Simulation summary

Compound & Space group & Method & Result \\
\hline
Cs$_3$Au$_3$Bi$_2$ & #12 & r2SCAN meta-GGA & mean atomic volume 42.7 Å3/atom \\
Au$_6$AlSi & #4 & r2SCAN meta-GGA & enthalpy of formation -0.08 eV per atom \\